DFT results

Within HSEsol, the (Mg_Si + Li_i) complex in low quartz (SiO2) (most stable geometry for each charge state) (remark: not checked against measurements) is found to have a defect relaxation volume in charge state -1 at EF = E_VBM of 25.0 Å3, a relaxation volume in charge state -1 with the Fermi level at the conduction band minimum of 8.3 Å3, a dE_f/dε_∥ ((001) biaxial strain, tension positive, charge state -1, EF = E_VBM) of -119 meV/%, a dE_f/dε for uniaxial stress ∥ [100] (ε > 0 in tension, q = -1, EF = E_VBM, min. over orientations) of -78 meV/% and a formation energy change per unit tensile strain under [100] uniaxial stress, highest value over orientations, q = -1, EF at the valence band maximum of -4 meV/%.

Within HSEsol, In_Al in alpha-Al2O3 (most stable geometry for each charge state) (remark: not checked against measurements) is found to have a defect relaxation volume in charge state +1 at EF = E_VBM of 10.8 Å3 and a relaxation volume in charge state +1 with the Fermi level at the conduction band minimum of 18.7 Å3.

Within DD-r2SCAN, the (Si_Hf + Ta_Hf) complex in polar orthorhombic HfO2 in #29 (most stable geometry for each charge state) (remark: not checked against measurements) is found to have a defect relaxation volume in charge state -2 at EF = E_VBM of 6.3 Å3 and a relaxation volume in charge state -2 with the Fermi level at the conduction band minimum of 2.7 Å3.

Within HSEsol, the (Be_Si + O_i) complex in 4H-SiC (most stable geometry for each charge state) (remark: not checked against measurements) is found to have a relaxation volume in charge state 0 of 4.4 Å3, a biaxial strain coefficient of the formation energy, (001) plane, tensile strain positive, charge state q = 0 of -65 meV/%, a lowest slope of formation energy vs. tensile strain among defect orientations, uniaxial stress along [100], charge 0 of -103 meV/% and a maximum ∂E_form/∂ε over orientations, uniaxial tension along [100] with lateral relaxation, charge state 0 of 131 meV/%.

Within HSE06, Ga on Zr's site next to Ge on Zr's site in monoclinic ZrO2 in P21/c (in its lowest form at each charge) (remark: not checked against measurements) is found to have a defect relaxation volume in charge state -3 at EF = E_VBM of 6.9 Å3, a relaxation volume in charge state -3 with the Fermi level at the conduction band minimum of 8.6 Å3, a dE_f/dε_∥ ((001) biaxial strain, tension positive, charge state -3, EF = E_VBM) of -133 meV/% and a ∂E_form/∂ε for [100] uniaxial loading with free lateral relaxation, tensile strain positive, charge -3, Fermi energy at the VBM of -129 meV/%.

Within DD-r2SCAN, N on Ge's site next to Sn on Ge's site in diamond-cubic Ge in Fd-3m (in its lowest form at each charge) is found to have a relaxation volume in charge state 0 of -11.7 Å3, a biaxial strain coefficient of the formation energy, (001) plane, tensile strain positive, charge state q = 0 of 70 meV/%, a lowest slope of formation energy vs. tensile strain among defect orientations, uniaxial stress along [110], charge 0 of 33 meV/% and a maximum ∂E_form/∂ε over orientations, uniaxial tension along [110] with lateral relaxation, charge state 0 of 36 meV/%.

Ti_Al in zinc-blende AlAs (most stable geometry for each charge state) was studied in r2SCAN (remark: not checked against measurements), where its relaxation volume in charge state 0 equals 5.6 Å3, its biaxial strain coefficient of the defect formation energy ((001) plane, tensile positive), lowest value over all orientations, charge state 0 equals -37 meV/%, its biaxial strain coefficient of the defect formation energy ((001) plane, tensile positive), highest value over all orientations, charge state 0 equals -9 meV/%, its lowest slope of formation energy vs. tensile strain among defect orientations, uniaxial stress along [110], charge 0 equals -18 meV/% and its maximum ∂E_form/∂ε over orientations, uniaxial tension along [110] with lateral relaxation, charge state 0 equals -4 meV/%.

Mg on B's site next to Si on B's site in BN in F-43m (in its lowest form at each charge) was studied in DD-r2SCAN (remark: not checked against measurements), where its defect relaxation volume in charge state +1 at EF = E_VBM equals 16.4 Å3, its relaxation volume in charge state +1 with the Fermi level at the conduction band minimum equals 17.0 Å3, its min. slope of formation energy vs. (001) biaxial tensile strain across orientational variants of the defect, q = +1, EF = VBM equals -672 meV/%, its (dE_f/dε_∥)_max over orientations, (001) biaxial strain, tension positive, q = +1, EF = E_VBM equals -630 meV/%, its dE_f/dε for uniaxial stress ∥ [110] (ε > 0 in tension, q = +1, EF = E_VBM, min. over orientations) equals -352 meV/% and its formation energy change per unit tensile strain under [110] uniaxial stress, highest value over orientations, q = +1, EF at the valence band maximum equals -284 meV/%.

Within r2SCAN, Te on P's site next to a vacancy of Ga in zinc-blende GaP in F-43m (in its lowest form at each charge) (remark: not checked against measurements) is found to have a defect relaxation volume in charge state -1 at EF = E_VBM of 0.8 Å3, a relaxation volume in charge state -1 with the Fermi level at the conduction band minimum of 3.9 Å3, a min. slope of formation energy vs. (001) biaxial tensile strain across orientational variants of the defect, q = -1, EF = VBM of -14 meV/%, a (dE_f/dε_∥)_max over orientations, (001) biaxial strain, tension positive, q = -1, EF = E_VBM of -1 meV/%, a dE_f/dε for uniaxial stress ∥ [110] (ε > 0 in tension, q = -1, EF = E_VBM, min. over orientations) of -35 meV/% and a formation energy change per unit tensile strain under [110] uniaxial stress, highest value over orientations, q = -1, EF at the valence band maximum of 21 meV/%.

Bi on Sn's site in rutile SnO2 in P42/mnm (in its lowest form at each charge) was studied in HSE06 (remark: not checked against measurements), where its defect relaxation volume in charge state -1 at EF = E_VBM equals 15.3 Å3, its relaxation volume in charge state -1 with the Fermi level at the conduction band minimum equals 6.5 Å3, its dE_f/dε_∥ ((001) biaxial strain, tension positive, charge state -1, EF = E_VBM) equals -202 meV/% and its ∂E_form/∂ε for [100] uniaxial loading with free lateral relaxation, tensile strain positive, charge -1, Fermi energy at the VBM equals -42 meV/%.

Within r2SCAN, Hf_C in diamond (C) (most stable geometry for each charge state) is found to have a defect relaxation volume in charge state +1 at EF = E_VBM of 15.9 Å3, a relaxation volume in charge state +1 with the Fermi level at the conduction band minimum of 16.8 Å3, a min. slope of formation energy vs. (001) biaxial tensile strain across orientational variants of the defect, q = +1, EF = VBM of -834 meV/%, a (dE_f/dε_∥)_max over orientations, (001) biaxial strain, tension positive, q = +1, EF = E_VBM of -784 meV/%, a dE_f/dε for uniaxial stress ∥ [110] (ε > 0 in tension, q = +1, EF = E_VBM, min. over orientations) of -567 meV/% and a formation energy change per unit tensile strain under [110] uniaxial stress, highest value over orientations, q = +1, EF at the valence band maximum of -256 meV/%.

Within r2SCAN, the (Li_Al + Y_Al) complex in 2H-AlN (most stable geometry for each charge state) (remark: not checked against measurements) is found to have a defect relaxation volume in charge state -2 at EF = E_VBM of 15.8 Å3, a relaxation volume in charge state -2 with the Fermi level at the conduction band minimum of 2.3 Å3, a dE_f/dε_∥ ((001) biaxial strain, tension positive, charge state -2, EF = E_VBM) of -659 meV/%, a dE_f/dε for uniaxial stress ∥ [100] (ε > 0 in tension, q = -2, EF = E_VBM, min. over orientations) of -244 meV/% and a formation energy change per unit tensile strain under [100] uniaxial stress, highest value over orientations, q = -2, EF at the valence band maximum of -231 meV/%.

The (Li_Ga + P_N) complex in alpha-GaN (most stable geometry for each charge state) was studied in HSE06 (remark: not checked against measurements), where its defect relaxation volume in charge state -2 at EF = E_VBM equals 13.7 Å3, its relaxation volume in charge state -2 with the Fermi level at the conduction band minimum equals 1.5 Å3, its dE_f/dε_∥ ((001) biaxial strain, tension positive, charge state -2, EF = E_VBM) equals -234 meV/% and its ∂E_form/∂ε for [100] uniaxial loading with free lateral relaxation, tensile strain positive, charge -2, Fermi energy at the VBM equals -80 meV/%.

Within r2SCAN, F migration by the interstitial mechanism in NiSi2 in Fm-3m (at the highest saddle for diffusion in three dimensions, F next to 2 Si and 1 Ni) (remark: rough, from a coarse k-mesh) is found to have a V_rel of 13.1 Å3.

Within HSE06, Ca_Y in cubic Y2O3 in #206 (most stable geometry for each charge state) (remark: not checked against measurements) is found to have a defect relaxation volume in charge state -1 at EF = E_VBM of 3.2 Å3, a relaxation volume in charge state -1 with the Fermi level at the conduction band minimum of -1.4 Å3, a dE_f/dε_∥ ((001) biaxial strain, tension positive, charge state -1, EF = E_VBM) of -31 meV/%, a dE_f/dε for uniaxial stress ∥ [110] (ε > 0 in tension, q = -1, EF = E_VBM, min. over orientations) of -16 meV/% and a formation energy change per unit tensile strain under [110] uniaxial stress, highest value over orientations, q = -1, EF at the valence band maximum of -8 meV/%.

Cl bound to the Ta vacancy in tantalum aluminum carbide Ta2AlC in #194 (3 Al and 1 Ta around the chlorine atom) was studied in r2SCAN (remark: rough, from a coarse k-mesh), where its V_rel equals 7.3 Å3.

Within RPBE, the (Pd_Ta + Va_Ta) complex in θ-TaN in #187 (lowest-energy structure on the migration pathway) (remark: a rival form or path lies close; not checked against measurements) is found to have a V_rel of -1.9 Å3.

Ca_La in rhombohedral LaAlO3 (most stable geometry for each charge state) was studied in DD-r2SCAN (remark: rough, as the host's stress is far from linear; not checked against measurements), where its defect relaxation volume in charge state -1 at EF = E_VBM equals -2.0 Å3, its relaxation volume in charge state -1 with the Fermi level at the conduction band minimum equals -0.7 Å3, its dE_f/dε_∥ ((001) biaxial strain, tension positive, charge state -1, EF = E_VBM) equals 46 meV/% and its ∂E_form/∂ε for [100] uniaxial loading with free lateral relaxation, tensile strain positive, charge -1, Fermi energy at the VBM equals 11 meV/%.

The (Sn_In + Va_In) complex in bixbyite In2O3 (most stable geometry for each charge state) was studied in r2SCAN (remark: not checked against measurements), where its defect relaxation volume in charge state -2 at EF = E_VBM equals 3.0 Å3, its relaxation volume in charge state -2 with the Fermi level at the conduction band minimum equals -7.8 Å3, its min. slope of formation energy vs. (001) biaxial tensile strain across orientational variants of the defect, q = -2, EF = VBM equals -41 meV/%, its (dE_f/dε_∥)_max over orientations, (001) biaxial strain, tension positive, q = -2, EF = E_VBM equals -16 meV/%, its dE_f/dε for uniaxial stress ∥ [110] (ε > 0 in tension, q = -2, EF = E_VBM, min. over orientations) equals -49 meV/% and its formation energy change per unit tensile strain under [110] uniaxial stress, highest value over orientations, q = -2, EF at the valence band maximum equals 24 meV/%.